DFT-PBEsol run on BaLa₃ intermetallic (P4/mmm) finished: formation energy = 0.1 eV per atom
DFT-r2SCAN run on BeCdZn₂S₄ (beryllium cadmium zinc sulfide) (R3m) finished: formation energy = -0.9 eV per atom
DFT-HSE06 run on CdGe₂As₂ (R3̄m) (remark: doubtful: it includes the strain energy of another functional's geometry) finished: formation energy = 0.0 eV per atom
DFT-PBEsol run on BeCd3S2Se2 (R3m) finished: formation energy = -0.6 eV per atom
DFT-HSE06 run on CaLaPd₂As₂ (calcium lanthanum palladium arsenide) (P3̄m1) finished: formation energy = -1.3 eV per atom
rSCAN run on SrCuSn₃ intermetallic (I4mm) finished: formation energy = -0.3 eV per atom
DFT-PBEsol run on Zr₃SiO₈ (I4̄2m) finished: formation energy = -3.3 eV per atom
MACE-MPA-0 (machine-learned potential) run on BaCu₄P₂ (barium copper phosphide) (Cmmm) finished: formation energy = -0.4 eV per atom
DFT-HSE06 run on Ta3Mo2 (R-3m) finished: formation energy = -0.2 eV per atom
PET-OMat-S (machine-learned potential) run on TaVMoCu intermetallic (F4̄3m) finished: formation energy = 0.1 eV per atom
PET-MAD-S 1.6 (machine-learned potential) run on La3Au3Sb2AsH3 (R3) finished: formation energy = -0.8 eV per atom
DFT-HSE06 run on Cd₂ZrN₂ (cadmium zirconium nitride) (P3̄m1) finished: formation energy = -0.6 eV per atom
DFT-HSE06 run on PbSn3Se4 (Cmmm) finished: formation energy = -0.4 eV per atom
r²SCAN+rVV10 run on Cu2HgSnSe2Te2 (Fmm2) finished: formation energy = -0.2 eV per atom
SevenNet-l3i5 (machine-learned potential) run on AuAlSnS₄ (gold aluminum tin sulfide) (I4̄) finished: formation energy = -0.5 eV per atom
DFT-HSE06 run on Sr2PdPt (R3m) finished: formation energy = -0.6 eV per atom
DFT-PBEsol run on Cu₂Ge₄Sb₅As (Cm) finished: formation energy = 0.1 eV per atom
vdW-DF-C09 run on Ni6SiGa (P4/mmm) (remark: doubtful: it includes the strain energy of another functional's geometry) finished: formation energy = -0.4 eV per atom
DFT (LDA) run on HgSn₂O₂Cl₂ (C2/m) (remark: doubtful: it includes the strain energy of another functional's geometry) finished: formation energy = -1.2 eV per atom
DFT-PBEsol run on Hf₂VN₃ (hafnium vanadium nitride) (Immm) finished: formation energy = -1.6 eV per atom
optB88-vdW run on Zn₃Hg₃Se₂S₂Te₂ (Cm) finished: formation energy = -0.4 eV per atom
DFT-r2SCAN run on Zn₃HgS₂Te₂ (R3m) finished: formation energy = -0.6 eV per atom
DFT-PBEsol run on Hf₂RuRh intermetallic (Fm3̄m) finished: formation energy = -0.8 eV per atom
DFT (LDA) run on MgGeS₃ (R3̄) finished: formation energy = -0.8 eV per atom
RPA@r²SCAN run on MgCdS2 (P3m1) finished: formation energy = -1.3 eV per atom
MACE-MPA-0 (machine-learned potential) run on BaCaAu4Si4 (Cmmm) finished: formation energy = -0.5 eV per atom
RPA@r²SCAN run on AlTe (R-3m) finished: formation energy = -0.6 eV per atom
DFT-HSE06 run on TiNb₂RuN₄ (titanium niobium ruthenium nitride) (Pmm2) finished: formation energy = -0.9 eV per atom
PET-OMat-S+D3(BJ) (machine-learned potential) run on TiZrHf₂S₄Se₄ (C2/m) finished: formation energy = -1.4 eV per atom
optPBE-vdW run on CaMnSn intermetallic (P4/nmm) finished: formation energy = -0.3 eV per atom
r²SCAN+D3(BJ)-ATM run on SnHfS₂Se₂ (Cm) finished: formation energy = -1.1 eV per atom
RPA@r²SCAN run on IrRu3 (Pm-3m) finished: formation energy = 0.0 eV per atom